{"formula": "one rhenium atom on an unsupported 1H-MoSe2 monolayer with two neighbouring columns of selenium removed", "xc": "RPBE on r2SCAN+rVV10 geometries", "remark": "not checked against measurements; the saddle is unconfirmed; leaving the opening costs more", "penetration barrier through the sheet from the landing site [eV]": 0.72}
{"formula": "one Pb atom on free-standing monolayer 1T-ZrS2 with one S vacancy in the upper face", "xc": "RPBE on r2SCAN+rVV10 geometries", "remark": "not checked against measurements", "activation energy for passing through the sheet from above, starting from the landing site [eV]": 3.57, "penetration barrier from below, relative to the landing site [eV]": 2.90}
{"formula": "single P atom on free-standing single-layer 1H-WS2 with a monovacancy in the upper S plane", "xc": "RPBE-D3(0) on r2SCAN+rVV10 geometries", "remark": "r2SCAN+rVV10 missed the one such barrier measured; bonds of the sheet break open; new bonds form within the sheet; a lower path may be missing; the atom probably desorbs more easily than it passes; partly strain, at r2SCAN+rVV10's lattice constant", "top-to-bottom penetration barrier from the landing site [eV]": 6.60, "barrier to pass through the sheet from where it lands, from below [eV]": 3.04}
{"formula": "one gallium atom on an unsupported 1H-WS2 monolayer with two neighbouring columns of sulfur removed", "xc": "r2SCAN+rVV10", "remark": "not checked against measurements", "penetration barrier through the sheet from the landing site [eV]": 1.79}
{"formula": "one zirconium atom on an unsupported 1H-MoSe2 monolayer with two neighbouring columns of selenium removed", "xc": "HSE06+rVV10 on r2SCAN+rVV10 geometries", "remark": "not checked against measurements; leaving the opening costs more", "penetration barrier through the sheet from the landing site [eV]": 0.50}
{"formula": "Cs single atom on pristine GaSe monolayer, free-standing", "xc": "r2SCAN+rVV10", "remark": "not checked against measurements; may not be converged", "penetration barrier through the sheet from the landing site [eV]": 4.71}
{"formula": "single Cr atom on suspended pristine single-layer 1H-MoS2, 6% biaxial tension applied", "xc": "r2SCAN+rVV10", "remark": "not checked against measurements; assumes that the spin changes freely", "penetration barrier through the sheet from the landing site [eV]": 1.06}
{"formula": "one Sr atom on free-standing monolayer 1H-MoTe2 with two Te vacancies, one in each face and as close as they can be", "xc": "RPBE on r2SCAN+rVV10 geometries", "remark": "not checked against measurements; leaving the opening costs more", "penetration barrier through the sheet from the landing site [eV]": 1.76, "energy barrier for passing through the monolayer from its lowest-energy site [eV]": 1.96}
{"formula": "single Ta atom on unsupported monolayer hexagonal BN with one B vacancy at 4% equibiaxial tensile strain", "xc": "rev-vdW-DF2 on r2SCAN+rVV10 geometries", "remark": "not checked against measurements; assumes that the spin changes freely; leaving the opening costs more", "penetration barrier through the sheet from the landing site [eV]": 0.15}
{"formula": "single Ti atom on free-standing 1L 1H-MoS2 with one S vacancy in the upper face at ε = +4% (biaxial tension)", "xc": "r2SCAN+rVV10", "remark": "not checked against measurements", "activation energy for passing through the sheet from above, starting from the landing site [eV]": 2.74, "penetration barrier from below, relative to the landing site [eV]": 1.36}
{"formula": "Sc adatom on free-standing 1H-WS2 monolayer with a WS_3 vacancy cut from the upper face, one W removed with three of its S neighbours", "xc": "r2SCAN+rVV10", "remark": "not checked against measurements; leaving the opening costs more", "activation energy for passing through the sheet from above, starting from the landing site [eV]": 0.35, "penetration barrier from below, relative to the landing site [eV]": 0.14}